DFT results

Ag1 B1 Hg2 S1 Se3 [Pmn21, no. 31] / PBEsol+D3(BJ) (remark: doubtful: it includes the strain energy of another functional's geometry) / energy of mixing ΔE_mix (reference states: AgHg2BS4 and AgHg2BSe4, both in space group Pmn21): -7.106 meV/atom